DFT results

tetragonal NbTi₂Sb in No. 123, constrained to the Hf₂NbSb lattice; DFT (PBEsol); electronic DOS in a window of about ±0.2 eV centered on the Fermi energy: 0.914 states/eV per atom; mean Fermi velocity ⟨v_F⟩: 2.805 10⁵ m/s
CdWN2 in P63/mmc; TASK; electronic DOS in a window of about ±0.2 eV centered on the Fermi energy: 0.081 states/eV per atom
orthorhombic Zn₄RhIrSr₂ in No. 38, shear strain of +1.12% between the [001] and [100] directions; r2SCAN meta-GGA; electronic DOS in a window of about ±0.2 eV centered on the Fermi energy: 0.482 states/eV per atom; E_strained − E_unstrained: 0.131 meV/atom; shear stress τ: 0.177 GPa
Co5Al in Amm2, no spin; DFT (PBEsol); electronic DOS in a window of about ±0.2 eV centered on the Fermi energy: 2.156 states/eV per atom
tetragonal Cu₂RhIrMo₄ in No. 123, biaxially strained by -1.5% in the (001) plane; r2SCAN+SOC; electronic DOS in a window of about ±0.2 eV centered on the Fermi energy: 0.939 states/eV per atom
tetragonal Sn₃Ag₄Ba₂P in No. 115; vdW-DF-cx; electronic DOS in a window of about ±0.2 eV centered on the Fermi energy: 0.446 states/eV per atom
CdO in Fm-3m, +1% biaxial strain in the (110) plane; WC; electronic DOS in a window of about ±0.2 eV centered on the Fermi energy: 0.226 states/eV per atom; mean Fermi velocity ⟨v_F⟩: 2.259 10⁵ m/s; E_strained − E_unstrained: 1.856 meV/atom; ⟨σ_∥⟩ (tension positive): 2.306 GPa
tetragonal Ga₂CuFe in No. 123; DFT (PBEsol); electronic DOS in a window of about ±0.2 eV centered on the Fermi energy: 0.556 states/eV per atom; mean Fermi velocity ⟨v_F⟩: 4.127 10⁵ m/s; DOS spin polarization near E_F: -36.23 %; maximum spin magnetic moment on a single atom: 1.570 Bohr magnetons; MCA energy (positive for easy-axis anisotropy): 0.058 meV/atom; magnetocrystalline anisotropy energy per unit volume (positive values favor an easy axis): 0.750 MJ/m³
CrNi6Sb in P4/mmm, -1.6% uniaxial strain along [110]; DFT (PBEsol); electronic DOS in a window of about ±0.2 eV centered on the Fermi energy: 0.989 states/eV per atom; DOS spin polarization near E_F: 50.38 %; maximum spin magnetic moment on a single atom: 1.919 Bohr magnetons; E_strained − E_unstrained: 2.403 meV/atom; applied uniaxial stress (σ > 0 for tension): -4.366 GPa
WN in I41md; HSE06 hybrid DFT; electronic DOS in a window of about ±0.2 eV centered on the Fermi energy: 0.293 states/eV per atom; mean Fermi velocity ⟨v_F⟩: 7.226 10⁵ m/s
Pb2HfNbO6 in Fm-3m; r2SCAN meta-GGA; electronic DOS in a window of about ±0.2 eV centered on the Fermi energy: 0.432 states/eV per atom; energy difference ΔE with respect to the P4/mmm phase: 6.12 meV/atom
cubic WKCsBr₆ in No. 216; LDA+U (remark: doubtful: a missing or small moment may come from starting with too little spin, or none); electronic DOS in a window of about ±0.2 eV centered on the Fermi energy: 0.980 states/eV per atom